Calculated properties

C dangling bond (three Si back bonds) near the interface of SiO2 with the polar faces of 4H-SiC, 0.8 Å into the 4H-SiC from interface 2, the C face, (000-1), of 4H-SiC against SiO2, total charge -1, reaction: C-H + H in a bond of the channel → bare C + H2 by HISS (remark: one path at one site in one model; the bonds that change differ from those named; an end point may not be fully relaxed; the path dips below its end; the same calculation in HSE06 missed its lab check) -> energy of the final state relative to the neutral dangling bond alone, H2 in the gas and an electron at the conduction edge of 4H-SiC -1.36 eV